Simulation summary

[rMS-RPBEl] intermetallic PdAuAg₆ in P-6m2, hexagonal, Agᵢ⁰, 24-atom host supercell, chemical potentials taken from the elemental phases (remark: doubtful: it includes the strain energy of another functional's geometry): formation energy E_f = 2.90 eV
[DFT-r2SCAN] intermetallic Sc₆PtBi₂ in P31m, trigonal, Ptᵢ⁰, 27-atom host supercell, chemical potentials taken from the elemental phases: formation energy E_f = -0.85 eV
[DFT-PBEsol] BPSe₄ in I-4, tetragonal, Hᵢ⁰, 30-atom host supercell, chemical potentials taken from the elemental phases: formation energy E_f = 0.91 eV
[SevenNet-l3i5 (machine-learned potential)] H2Ti6O13 in C2/m, neutral O vacancy (site 6 of 7), 42-atom cell, from the pure elements: formation energy E_f = 5.47 eV
[TM] Mo₃VS₅Se₃ in Pm, monoclinic, v(Mo)⁰ (site 1 of 3), 24-atom host supercell, chemical potentials taken from the elemental phases (remark: doubtful: it includes the strain energy of another functional's geometry): formation energy E_f = 5.62 eV
[DFT-r2SCAN] intermetallic Co₅Ga₃Sn₂ in P2₁/m, monoclinic, Co(Sn)⁰ (11-fold site), 40-atom host supercell, chemical potentials taken from the elemental phases (remark: doubtful: the cells may be in different spin or electronic states, so their differences needn't come from the stated change): formation energy E_f = -0.92 eV
[DFT-HSE06] Pb4Cd2Se5Te in P-3m1, neutral Pb-on-Se antisite (site 1 of 3), 36-atom cell, from the pure elements (remark: doubtful: it includes the strain energy of another functional's geometry): formation energy E_f = 2.75 eV
[MACE-MPA-0 (machine-learned potential)] intermetallic GaAl₅ in P-3m1, trigonal, Ga(Al)⁰ (site 1 of 3), 24-site supercell, μ_Ga at the Ga-rich limit: formation energy E_f = 0.07 eV
[DFT-HSE06] barium platinum arsenide (BaPt₂As₂) in I4/mmm, tetragonal, Pt(As)⁰ (6-fold site), 30-atom host supercell, chemical potentials taken from the elemental phases (remark: doubtful: it includes the strain energy of another functional's geometry): formation energy E_f = 1.09 eV
[DFT-r2SCAN] hafnium nickel phosphide (HfNi₁₁P) in C2/m, monoclinic, V(Ni)⁰ (next to 2 Hf, 9 Ni and 1 P), 26-atom host supercell, chemical potentials taken from the elemental phases: formation energy E_f = 1.14 eV
[r²SCAN+rVV10] Sn₂Ge₆Se₇Te in Pm, monoclinic, V(Se)⁰ (site 4 of 7), 32-atom host supercell, chemical potentials taken from the elemental phases: formation energy E_f = 2.66 eV
[PET-OMat-S (machine-learned potential)] zirconium titanium niobium nitride (ZrTiNb₂N₄) in P3m1, trigonal, Ti(Zr)⁰, 32-atom host supercell, chemical potentials taken from the elemental phases: formation energy E_f = 0.01 eV
[rSCAN] Ge₃P₄ in P-43m, cubic, Ge(P)⁰, 28-site supercell, μ_Ge at the Ge-rich limit (remark: doubtful: it includes the strain energy of another functional's geometry): formation energy E_f = 0.90 eV
[DFT-PBEsol] intermetallic HfZrSn in Pnma, orthorhombic, V(Sn)⁰, 24-atom host supercell, chemical potentials taken from the elemental phases: formation energy E_f = 3.85 eV
[PET-MAD-S 1.6 (machine-learned potential)] magnesium gold phosphide (MgAuP) in P3m1, trigonal, V(P)⁰ (7-fold site), 24-atom host supercell, chemical potentials taken from the elemental phases: formation energy E_f = 2.11 eV
[MS0] cadmium tin oxide (Cd₆SnO₈) in Fm-3m, cubic, V(O)⁰ (6-fold site), 30-atom host supercell, chemical potentials taken from the elemental phases (remark: doubtful: it includes the strain energy of another functional's geometry): formation energy E_f = 3.07 eV